crystal & symmetry & system & theory & remark & result \\
\hline
thermal ALD of Ni2Si on Ni-terminated δ-Ni2Si(100) (axes b < a < c) from Ni(EtCp)2, then SiH3N(CH3)2 & - & doses: 10 Pa for 2 s then 100 Pa for 10 s, with 5 s purges & a mean-field microkinetic model on rev-vdW-DF2 (worse than guessing on published processes) & this model missed its lab check; growth from the precursor alone may be false; the model has no sink for the precursor's carbon, so any that stays limits growth; saturation is unsure, as dense layers rebuild the surface; no growth of Ni2Si, with solid C favoured; that may be false, as this functional puts deposition too far uphill; not yet steady & net Ni GPC at 400 °C 0.015 atoms/nm²; net Si GPC at 400 °C 0.030 atoms/nm² \\
AlN(0001), with three F for every four top Al atoms & - & surface Al atom (bonded to 3 N, and to Cl of the adsorbate; 1.7 Å below the adsorbate-free surface's top heavy atom) beside reacted SiMe3Cl (split into C3H9Si (on F) and Cl (on Al)), coverage 1.00 per nm² & r2SCAN ΔSCF on r2SCAN+rVV10 geometries & its lab check passed, but had no case like this; the slab has an unscreened polarization field; other products may be lower & final-state term of ΔE$_{B}$(Al 2p3/2) relative to the substrate peak 0.13 eV \\
diamond cubic Si & Fd-3m & Se on Si's site next to interstitial F, charge 0, spin 1/2, about Cs symmetry, nucleus: Si with 1 F at 1.62 Å and 3 Si at 2.32 to 2.33 Å, 4.44 Å from the atom with the most spin & HSE06 & probably depends on the cell's size; sensitive to the k-mesh & Voronoi spin population of the atom 0.018 electrons; s-projected spin magnetization within the atom's PAW sphere 0.002 electrons; PAW-sphere p spin population of the atom 0.002 electrons; d-projected spin magnetization within the atom's PAW sphere 0.001 electrons \\
layered hexagonal (held flat) ZnO with Si on 4.17% of the cation sites and compensating vacancies on 4.17% of the cation sites & - & stress-free, one quasi-random Zn44Si2O48 cell & r2SCAN+rVV10 & - & average AIM (Bader) charge of Zn 1.31 e; average AIM (Bader) charge of Si 3.29 e; average AIM (Bader) charge of O -1.34 e \\
amorphous gallium zinc oxide with an atomic Ga:Zn ratio of 2:1 & - & Ga atom (bonded to 4 O; 3.07 Å from the defect) at interstitial H (charge -1; as a hydroxyl; nearest metals Ga at 2.4 Å, Ga at 2.4 Å, Ga at 2.7 Å, Zn at 2.8 Å and Ga at 3.1 Å) & r2SCAN & not checked against measurements; a learned potential made the glass; metals trap two of the electrons; includes a lasting rearrangement of the glass; without the cell's charged background, about 0.2 eV higher per unit of positive charge; with the core hole its sign may differ & Ga 1s binding energy shift in the initial-state approximation, relative to the Ga mean in the pristine film 0.01 eV; initial-state Ga 1s core-level shift (CLS) from the same atom's binding energy in the pristine structure 0.36 eV \\
solid Mg2(thd)2(dmamp)2 & - & molecular crystal, space group P-1, Z = 1 in the primitive cell & rev-vdW-DF2 & this method missed its lab check on differences between like compounds; melting and decomposition are ignored; this method overstates metal-organics' vapor pressures, on average over tenfold; a very soft mode may overstate the entropy and pressure; this functional's sublimation energies depend on the pseudopotentials & decimal logarithm of the saturated vapour pressure in Pa at 25 °C -8.6; decimal logarithm of the saturated vapour pressure in Pa at 150 °C 0.2; decimal logarithm of the saturated vapour pressure in Pa at 200 °C 2.4; decimal logarithm of the saturated vapour pressure in Pa at 250 °C 4.1; sublimation temperature at 1 Torr vapor pressure 467 K \\
orthorhombic Hf$_{0.5}$Zr$_{0.5}$O$_{2}$ sandwiched between two TiN(111) electrodes with 5.6 extra O/nm² & - & Ti atom (bonded to 1 O at 1.92 Å and 4 N at 2.00 to 2.29 Å; bonded to the added N; in the electrode's outer plane that the polarization points away from) at interstitial N (1.4 Å outside the electrode's outer plane that the polarization points away from) in a stack & PBEsol ΔSCF on r2SCAN geometries & atoms' shifts narrowly missed their lab check; one small model of the interface; the oxide has a head-to-head domain wall; includes a wider rearrangement of the stack; atoms move off their sites & Ti 2p3/2 core-electron binding energy (CEBE) from the Fermi level, with one-line calibration to experiment 455.40 eV; Ti 2p XPS chemical shift from the mean line of the electrode interior in the defect-free stack -0.19 eV; Ti 2p initial-state shift with respect to the average binding energy in the electrode interior of the defect-free stack -0.17 eV; Ti 2p final-state shift vs. the mean peak position in the electrode interior in the absence of the defect -0.02 eV \\
F_1 on Ag(100) & - & - & RPBE & not checked against measurements & adsorption energy referenced to the isolated gas-phase atom (negative if bound) -3.450 eV \\
MgO & Fm-3m & B on Mg's site next to Ti on Mg's site, charge +3, Cs symmetry, local vibrational mode: the 3rd highest of 4, mostly of atoms other than the defect's B & r2SCAN & - & proportion of the vibrational mode's kinetic energy carried by an O neighbour 1.41 Å away from the B of the defect (greatest share of 3 such neighbours) 0.32; KE(O)/KE(mode) for O at 1.41 Å from defect B (2nd highest ratio of 3 such atoms) 0.31; proportion of the vibrational mode's kinetic energy carried by an O neighbour 1.41 Å away from the B of the defect (3rd greatest share of 3 such neighbours) 0.31; fraction of the mode's kinetic energy localized on the defect's B atom 0.04 \\
atomically adsorbed hydrogen on CH$_{3}$-covered Al$_{3}$Ti(110) (Al-terminated, initial CH$_{3}$ coverage 8.6/nm²) & - & 1.4 nm² surface supercell & rev-vdW-DF2 & this method missed its lab check on clean surfaces; the surface itself rearranges; the layer rearranges into a lower form than its reference; the layer is metastable & ΔE$_{f}$ (vs. H$_{2}$(g)) -0.29 eV; ΔE$_{ads}$ relative to the clean surface (positive = weaker adsorption) -0.13 eV \\
reaction 7/2 Ti(N(CH3)2)2Cl2(g) + 1/2 Si2Cl6(g) → TiSi(s) + 5/2 TiCl4(g) + 7 CH3NCH2(g) + 7/2 H2(g) & - & - & rev-vdW-DF2 & this method missed its lab check, putting depositions too far uphill & reaction energy from total electronic energies 10.23 eV; Gibbs free energy of reaction at 200 °C and 1 bar partial pressure of each gas 3.09 eV; Gibbs free energy of reaction at 300 °C and 1 bar partial pressure of each gas 1.88 eV; Gibbs free energy of reaction at 400 °C and 1 bar partial pressure of each gas 0.65 eV \\
initial complex formed between Zr(OH)$_{2}$Cl$_{2}$ and H$_{2}$O in the gas phase before protolytic cleavage to Zr(OH)$_{3}$Cl and HCl & - & S = 0 & ωB97X-D3(BJ) & - & molar entropy at 298 K and 1 bar referenced to the isolated reactants -142.1 J/(mol K); Hirshfeld partial charge summed over the first reactant's atoms -0.19 e \\
amorphous phase of In-Ga-Zn-O with 3:2:1 cation stoichiometry & - & In atom (bonded to 6 O; 2.74 Å from the defect) at interstitial H (charge -1; as a hydroxyl; nearest metals In at 2.6 Å, In at 2.6 Å, Ga at 2.7 Å, In at 2.7 Å and Ga at 3.0 Å) & r2SCAN & such values missed their lab check, which had only other elements; a learned potential made the glass; it may ionize in a larger cell; metals trap two of the electrons, and in HSE06 such forms are almost never as stable as charge +1 & C_Q (e²qQ/h) of ¹¹⁵In -127 MHz; quadrupolar asymmetry 0.57 \\
bixbyite In$_{2}$O$_{3}$ & Ia-3 & N–vacancy complex (N$_\text{O}$–Vac$_\text{O}$), overall spin moment 1 μB when the defect charge is +2, 0 μB when it is +1, metastable arrangement when it is +1 & DD-r2SCAN + one-dimensional multiphonon theory with HSE06 coupling & one charge is never the lowest (negative U); the host also self-traps holes; the repulsion is overstated; depends on where the coupling is taken; such values missed their lab check badly, and real capture can be far faster & direct nonradiative multiphonon hole capture cross section at T = 300 K, initial charge state +1 3.1e-22 cm² \\
B_Si–H complex near the interface between SiO$_{2}$ and the polar faces of 4H-SiC & - & in the 4H-SiC, 3.7 Å away from interface 1 with SiO$_{2}$, Si face (0001) & TASK & one site in one model; shallow levels aren't counted & energetically favored charge state across the whole 4H-SiC bandgap 0.00 e \\
monoclinic ZrO2 & P21/c & Al on Zr's site next to C on O's site, charge 0, spin 1/2, on the O site with 3 Zr at a mean 2.09 Å, about C1 symmetry, nucleus: Zr with 7 O at 2.06 to 2.29 Å and 1 C at 2.78 Å, 2.78 Å from the atom with the most spin & DD-PBE0 on HSE06 geometries & this charge is never the stable one & quadrupole interaction constant eQV_zz/h for zirconium-91 -27.3 MHz; Voronoi spin population of the atom 0.044 electrons \\
Cu & Fm-3m & molybdenum atoms randomly occupying copper lattice sites, concentration of 5.8 per 100 lattice sites, magnetic moments initialized parallel & LDA on PBEsol geometries & relaxed without spin & average magnitude of the atomic magnetic moments 0.00 Bohr magnetons; max. abs. site magnetic moment 0.00 Bohr magnetons \\
calcium and tin co-doped GaN, rocksalt phase, at 25% and 25% of the cation sites, respectively & - & 0 GPa, Ga$_{24}$Ca$_{12}$Sn$_{12}$N$_{48}$ quasirandom supercell, single configuration & HSE06 on r2SCAN+rVV10 geometries & this method missed its lab check & computed band gap (counting any defect levels) 2.2 eV \\
NH-terminated TiN(111), with NH occupying all the next-layer N sites & - & band of the antisymmetric Ti-N stretch of NH bonded to three Ti (mixed with the Ti-N stretch of NH bonded to three Ti; 19 modes per cell), 0.9 nm² supercell & PBEsol & such values missed their lab check in r2SCAN+rVV10; an idealized termination; less sure, as it couples to atoms that were held & mean harmonic wavenumber weighted by IR intensity 419 1/cm \\
the gas-phase reaction CH3CH2NCH2 → CH2NCH2 + CH3 & - & - & optB88-vdW//PBE0-D3(BJ) & not checked against measurements & ΔH_298K of reaction 304.5 kJ/mol \\
Sr-doped antipolar orthorhombic Pbca HfO$_{2}$ with 6.25% Sr on the cation sites and 3.12% charge-compensating O vacancies on the O sites & - & epitaxially strained to the (001) plane of the polar phase at 0% biaxial strain, in its own lowest-energy orientation, single Hf$_{30}$Sr$_{2}$O$_{62}$ SQS & r2SCAN+rVV10 & - & effective coordination of Sr atoms 7.1; average bond length of Sr 2.514 Å; effective coordination of Hf atoms 6.6; average bond length of Hf 2.127 Å; effective coordination of O atoms 3.3; average bond length of O 2.129 Å \\
gallium nitride GaN & - & Al–Zn complex (Al$_\text{Ga}$–Zn$_\text{Ga}$), charge 0, spin 1/2, about C1 symmetry, nucleus: Ga with 4 N at 1.93 to 1.96 Å, 1.95 Å from the atom with the most spin, the 3rd highest in isotropic coupling's size of 3 such & r2SCAN on HSE06 geometries & - & e²qQ/h for ⁶⁹Ga 11.2 MHz; Voronoi spin population of the atom -0.004 electrons \\
hydroxylated α-Al2O3(0001), with 15.3 bridging OH per nm² & - & C atom (in C8H17Cu2N2; bonded to 3 H and C; C-C 1.53 Å; one of 4 alike) of the adsorbed product of the step O-H* + [Cu(iPr-amd)]2 → O-Cu2(iPr-amd)* + HiPr-amd (iPr-amd = N,N'-diisopropylacetamidinato), coverage 0.73 per nm² & r2SCAN ΔSCF on r2SCAN+rVV10 geometries & its lab check passed, but had no case like this; the product may have lower forms & C 1s core ionization energy (relative to the vacuum level of the surface with no adsorbate, calibrated using one experimental peak) 289.27 eV \\
AlHCl2(a) → AlCl2(a) + H(a) on the Al-terminated (10-11) face of Ni2Al3 & - & - & harmonic transition-state theory on rev-vdW-DF2 & this method missed its lab check on barriers & base-10 logarithm of the forward reaction rate constant in s⁻¹ at 200 °C 7.9; base-10 logarithm of the forward reaction rate constant in s⁻¹ at 300 °C 8.8; base-10 logarithm of the forward reaction rate constant in s⁻¹ at 400 °C 9.5; log10 of the backward rate constant in site⁻¹ s⁻¹ at 300 °C and unit coverages 10.2; log10 of the reactive sticking probability at 300 °C 0.0 \\
H interstitial adjacent to the Ga-terminated GaAs(001)/HfO$_{2}$ interface & - & 0.1 Å into the GaAs from interface 2, the lower cation-terminated (001) face of GaAs against HfO2, bonded to 1 O at charge +1, bonded to 1 Ga + 1 Hf at charge -1 & HISS & one site in one model; the H stays a proton, with its electrons on the stack's own atoms; the same calculation in HSE06 missed its lab check & U_eff (q = 0) -0.41 eV \\
aqueous oxidation of the Si-Si bond of Si(OH)3-SiH2PH2 (a cluster model of phosphorus-doped silicon) by H2O2 & - & stepwise oxidative pathway, 1 M etchant, 3 added explicit waters & ωB97M-V/SMD//B3LYP-D4 & this method missed its lab check & reactant complex (RC) electronic energy relative to infinitely separated reactants -43.5 kJ/mol; electronic energy of the first saddle point (Si–O bond making with H transfer) relative to the separated-reactant asymptote 11.4 kJ/mol; electronic energy of the first intermediate (adduct) relative to the separated reactants 6.5 kJ/mol; ΔE$_{elec}$ of the H-transfer transition state TS2 vs. separated reactants 11.3 kJ/mol; E$_{el}$(INT2, adduct) − E$_{el}$(separated reactants) -7.6 kJ/mol; electronic energy of the third transition state relative to the separated reactants (Si-O forms, Si-Si breaks, O-O breaks and 2 H transfers) 45.0 kJ/mol \\
conversion of [Cd(C$_{2}$H$_{7}$NO)(H$_{2}$O)$_{4}$]²⁺ to [Cd(C$_{2}$H$_{7}$NO)$_{2}$(H$_{2}$O)$_{2}$]²⁺ in water with uptake of one C$_{2}$H$_{7}$NO and loss of 2 H$_{2}$O & - & ligand, in any protonation state: ethanolamine & ωB97M-V/SMD//B3LYP-D4 with 12 explicit outer waters & this method missed its lab check; the method's mean absolute error on like measurements is 2.5 log units & log K for binding at 25 °C 3.1; standard-state reaction Gibbs free energy (25 °C) -17.8 kJ/mol \\
reaction Pt(CH3)3Cp(g) + 2 CH3CH2OH(g) → Pt(s) + CpH(g) + 2 CH3CHO(g) + 3 CH4(g) & - & - & optB88-vdW//rev-vdW-DF2 & this method missed its lab check, putting depositions too far uphill & reaction energy from total electronic energies -1.65 eV; Gibbs free energy of reaction at 200 °C and 1 bar partial pressure of each gas -3.85 eV; Gibbs free energy of reaction at 300 °C and 1 bar partial pressure of each gas -4.24 eV; Gibbs free energy of reaction at 400 °C and 1 bar partial pressure of each gas -4.62 eV \\
reaction MoO$_{2}$Br$_{2}$* → MoOBr$_{2}$* + O* on Si-terminated Mo$_{3}$Si(110) precovered with 7.4 CH$_{3}$ per nm² & - & 1.35 nm² surface supercell & r2SCAN+rVV10//rev-vdW-DF2 & the same calculation in rev-vdW-DF2 missed its lab check on clean surfaces' barriers; the layer has a lower arrangement that the search missed; the layer rearranges into a higher form than its reference, and a lower one may exist & apparent activation barrier, referenced to the gas-phase reactant -0.92 eV; ΔΔE_TS (covered − clean, each vs. gas phase) 1.88 eV \\
the fourth transition state in the aqueous cleavage of the V-O bond of VO(OH)2-OVO(OH)2 (a cluster model of V2O5) by H2O2 (keeping its O-O bond) & - & 3 further explicit waters, etchant at 1 mol/L, a path on which the metal first binds the new group; at this point: V-O breaks & B3LYP-D4/C-PCM & - & distance between the central V and the leaving O 3.049 Å; imaginary frequency (absolute value) 66 1/cm \\
reaction Ru(Me-amd)(CO)2* → Ru(CO)2* + Me-amd* on Al/Ru-terminated RuAl(110) & - & Me-amd: N,N'-dimethylacetamidinate & harmonic transition-state theory on RPBE//rev-vdW-DF2 & only an estimate, as no saddle converged & base-10 logarithm of the forward reaction rate constant in s⁻¹ at 200 °C 4.8; base-10 logarithm of the forward reaction rate constant in s⁻¹ at 300 °C 6.2; base-10 logarithm of the forward reaction rate constant in s⁻¹ at 400 °C 7.2; log10 of the backward rate constant in site⁻¹ s⁻¹ at 300 °C and unit coverages 5.9 \\
the reaction HI* → H* + I* on Mo(321) precovered with 6.3 I per nm² & - & 1.11 nm² cell & harmonic transition-state theory on optB88-vdW//rev-vdW-DF2 & the same calculation in rev-vdW-DF2 missed its lab check on clean surfaces' barriers; an adsorbed state may be short-lived & base-10 logarithm of the forward reaction rate constant in s⁻¹ at 200 °C 12.4; base-10 logarithm of the forward reaction rate constant in s⁻¹ at 300 °C 12.5; base-10 logarithm of the forward reaction rate constant in s⁻¹ at 400 °C 12.6 \\